Simulation summary

tetragonal Sc2MnAuC (No. 123) (4 GPa) was studied in r2SCAN meta-GGA (remark: not the ground state; without LO-TO splitting), where its top zone-centre optical mode equals 672 1/cm.
orthorhombic Hf5Cr (No. 65) (fixed Ti5Cr cell) was studied in DFT (PBEsol) (remark: without LO-TO splitting), where its top zone-centre optical mode equals 262 1/cm.